Computed values

crystalline MoTiN2 in contact with amorphous Al2O3, with 7 interfacial O atoms per nm²
functional: r²SCAN
remark: a learned potential made the glass; this method failed its lab check
effective work function (EWF): 5.676 eV

PtRu in contact with amorphous SiO2
functional: r²SCAN
remark: a learned potential made the glass
effective work function (EWF): 4.918 eV
work function of the metal surface exposed by separating the interface: 5.157 eV
unrelaxed interfacial separation energy per unit area: 0.441 J/m²

crystalline Mo3VN4 in contact with amorphous Al2O3
functional: r²SCAN
remark: a learned potential made the glass; this method failed its lab check
effective work function (EWF): 3.636 eV

largely disordered Lu in contact with amorphous ZrO2, with 7 interfacial O atoms per nm²
functional: r²SCAN
remark: a learned potential made the glass; this method failed its lab check
effective work function (EWF): 3.551 eV